Computed values

HSE06 hybrid DFT run on SiO2 on Si(110), O atom (bonded to 2 Si at 1.61 to 1.62 Å with an angle of 153°; 2.5 Å from the defect's centre; 4.9 Å into the amorphous SiO2 from the other interface) at an O vacancy (charge 0; 5.5 Å into the amorphous SiO2 from the interface) in a stack (remark: one small model of the interface) finished: ground-state intrinsic atomic orbital (IAO) charge on the oxygen atom = -0.92 e
HSE06 hybrid DFT run on SiO2-covered Si3N4, added O atom (bonded to 2 Si at 1.61 to 1.63 Å with an angle of 123°; 0.5 Å into the amorphous Si3N4 from the interface) at interstitial O (charge 0; 0.5 Å into the amorphous Si3N4 from the interface) in a stack (remark: one small model of the interface) finished: ground-state intrinsic atomic orbital (IAO) charge on the oxygen atom = -0.91 e